DFT results

| Formula | Symmetry | Method | Calculated band gap E_g [eV] | experiment |
|---|---|---|---|---|
| MgMn2 | P63/mmc | r2SCAN meta-GGA | 0.00 | - |
| kusachiite (Bi2CuO4) | - | r2SCAN meta-GGA | 1.32 | optical gap 1.76 eV (UV-vis absorption edge) |